Simulation summary

crystal, symmetry, system, functional, remark, result
trigonal CrVHfN3, "P3m1, No. 156", pressurized to 4.5 GPa, PBE, doubtful: the cell's symmetry or starting geometry may have kept it from a lower structure, electronic DOS in a window of about ±0.2 eV centered on the Fermi energy 0.455 states/eV per atom
WSe2 (tungsten diselenide), -, "2D slab, +2% equibiaxial in-plane strain", PBEsol, -, average distance from each atom to its closest neighbor 2.537 angstrom; separation of the outermost nuclei along the surface normal 3.301 angstrom; d_min(W–first shell) 2.537 angstrom; largest W–ligand distance in the first coordination shell 2.537 angstrom